DFT results

Within DFT (LDA), monoclinic ordered Bi₂Mo₀.₅W₀.₅O₆ (C2) (remark: doubtful: it includes the strain energy of another functional's geometry) is found to have an energy of mixing ΔE_mix (reference states: Bi₂WO₆ and Bi₂MoO₆, both in space group Aea2) of 1.093 meV per atom.